Ag1 Ba2 Cu1 Sb2 (P-6m2, #187), +1% uniaxial deformation along [11-20] by PET-MAD-S 1.6 (machine-learned potential) -> energy relative to the unstrained cell 0.802 meV/atom, uniaxial stress, positive in tension 0.805 GPa
Sr3V2O8 (strontium orthovanadate) (R-3m, #166), (0001) plane strained biaxially by +3%, remaining dimensions unchanged by DFT (r2SCAN) -> energy relative to the unstrained cell 12.38 meV/atom, mean in-plane stress, positive in tension 4.693 GPa
Cu1 Pd9 Sn2 (P4/mmm, #123), -2% uniaxial deformation along [110] by PET-OMat-S (machine-learned potential) -> energy relative to the unstrained cell 2.377 meV/atom, uniaxial stress, positive in tension -2.525 GPa
C4H10N2O4 (Pccn, #56), +1% biaxial strain parallel to (010) by PET-MAD-S 1.6+D3(BJ) (machine-learned potential) -> energy relative to the unstrained cell 0.127 meV/atom, mean in-plane stress, positive in tension 0.245 GPa
Ba3 Ga1 In2 Mg3 (P-62m, #189), (11-20) plane strained biaxially by +3%, remaining dimensions unchanged by SevenNet-0 (machine-learned potential) -> energy relative to the unstrained cell 8.630 meV/atom, mean in-plane stress, positive in tension 1.363 GPa
Ni2In3 (P-3m1), +1.2% uniaxial strain along [0001] by DFT (r2SCAN) (remark: doubtful) -> energy relative to the unstrained cell 1.247 meV/atom
In4GaAsSb4 (Imm2), +1.6% biaxial strain in the (001) plane by SOGGA (remark: doubtful) -> energy relative to the unstrained cell 2.929 meV/atom
zinc-blende CdSe (F-43m), +0.75% uniaxial strain along [111] by Stillinger-Weber (force field) -> energy relative to the unstrained cell 0.425 meV/atom, uniaxial stress, positive in tension 0.657 GPa
Ag2 As1 Cs4 P1 (Amm2, #38), +1.6% biaxial strain parallel to (100) by PET-MAD-S 1.6 (machine-learned potential) -> energy relative to the unstrained cell 1.849 meV/atom, mean in-plane stress, positive in tension 0.493 GPa
Mg2FeH6 (Fm-3m), +2.25% shear strain between [110] and [001] by DFT (r2SCAN) -> energy relative to the unstrained cell 0.730 meV/atom, shear stress 1.453 GPa
β-arsenic tritelluride, +0.8% uniaxial deformation along [0001] by rev-vdW-DF2 -> energy relative to the unstrained cell 0.157 meV/atom, uniaxial stress, positive in tension 0.241 GPa
Ag2 Au1 Sn4 (C2/m, #12), -3% biaxial strain parallel to (001) by PET-OMat-S (machine-learned potential) -> energy relative to the unstrained cell 7.305 meV/atom, mean in-plane stress, positive in tension -1.517 GPa